crystal & symmetry & system & method & ⟨d(F–Cd)⟩ (defect F, 2 neighbors, 64-site cell, 1 k-point) [angstrom] \\
\hline
zinc-blende CdTe & F-43m & F on Te's site, charge +1, C2v symmetry & RPBE at r2SCAN's lattice & 2.274 \\